Computed values

Calculations on monoclinic IrZn (C2/m) with r²SCAN yield a calculated density of 15.41 g cm⁻³, an energy relative to the most stable decomposition products of -18 meV/atom, an atomisation energy per atom of 4.54 eV atom⁻¹ and a N(EF) of 0.26 per eV per atom.

Calculations on Cu2AlBS4 (I-42m) with r²SCAN yield a calculated density of 3.77 g cm⁻³, an energy relative to the most stable decomposition products of 48 meV/atom and an atomisation energy per atom of 4.33 eV atom⁻¹.

Calculations on hexagonal Zr5Pb3S (P6_3/mcm) with r²SCAN yield a calculated density of 9.39 g cm⁻³, an energy relative to the most stable decomposition products of -59 meV/atom, an atomisation energy per atom of 5.20 eV atom⁻¹ and a N(EF) of 0.43 per eV per atom.

Calculations on rhombohedral Li18Cu12P13 (R3) with r²SCAN yield a calculated density of 3.75 g cm⁻³, an energy relative to the most stable decomposition products of 82 meV/atom, an atomisation energy per atom of 3.26 eV atom⁻¹ and a N(EF) of 0.37 per eV per atom.

Experimentally, LiVO3 (monoclinic, C2/c) has a density of 3.0005 g/cm³. With r²SCAN+rVV10, we obtain for LiVO3 (C2/m) a calculated density of 3.09 g cm⁻³ and an atomisation energy per atom of 5.55 eV atom⁻¹.

Calculations on Pd2OCl2 (I41/amd) with r²SCAN yield a calculated density of 4.97 g cm⁻³, an energy relative to the most stable decomposition products of 26 meV/atom and an atomisation energy per atom of 3.32 eV atom⁻¹.

With r²SCAN, we obtain for SmCo2Si2 (I4/mmm) a calculated density of 7.23 g cm⁻³, an energy relative to the most stable decomposition products of -85 meV/atom and a N(EF) of 0.47 per eV per atom.

With r²SCAN, we obtain for monoclinic Tl2TeO3 (Cm) a calculated density of 7.69 g cm⁻³, an energy relative to the most stable decomposition products of 56 meV/atom and an atomisation energy per atom of 3.43 eV atom⁻¹.

With r²SCAN, we obtain for Pd2SbPo (P-6m2) a calculated density of 10.17 g cm⁻³, an energy relative to the most stable decomposition products of 30 meV/atom, an atomisation energy per atom of 3.57 eV atom⁻¹ and a N(EF) of 0.46 per eV per atom.

With r²SCAN, we obtain for Ti2Nb (P-3m1) a calculated density of 5.94 g cm⁻³, an energy relative to the most stable decomposition products of 66 meV/atom, an atomisation energy per atom of 5.20 eV atom⁻¹ and a N(EF) of 1.51 per eV per atom.

With r²SCAN, we obtain for hexagonal La3RuIr2Sn3 (P-62m) a calculated density of 10.07 g cm⁻³, an energy relative to the most stable decomposition products of 16 meV/atom, an atomisation energy per atom of 5.44 eV atom⁻¹ and a N(EF) of 0.68 per eV per atom.

Calculations on rhombohedral KSnCl3 (R3c) with r²SCAN+rVV10 yield a calculated density of 2.87 g cm⁻³, an energy relative to the most stable decomposition products of 26 meV/atom and an atomisation energy per atom of 3.31 eV atom⁻¹.

With r²SCAN+rVV10, we obtain for orthorhombic TlCa2BiTe4 (Pmmm) a calculated density of 6.27 g cm⁻³, an energy relative to the most stable decomposition products of 47 meV/atom, an atomisation energy per atom of 3.51 eV atom⁻¹ and a N(EF) of 0.19 per eV per atom.

Calculations on CsBeI3 (Immm) with r²SCAN+rVV10 yield a calculated density of 4.37 g cm⁻³, an energy relative to the most stable decomposition products of -5 meV/atom and an atomisation energy per atom of 2.95 eV atom⁻¹.

With PBE, we obtain for tetragonal TiV2C (I4/mmm) a calculated density of 5.40 g cm⁻³, an energy relative to the most stable decomposition products of 81 meV/atom, an atomisation energy per atom of 6.34 eV atom⁻¹ and a N(EF) of 1.08 per eV per atom.

With r²SCAN+rVV10, we obtain for rhombohedral SmInSe2 (R-3m) a calculated density of 6.04 g cm⁻³ and an energy relative to the most stable decomposition products of 62 meV/atom.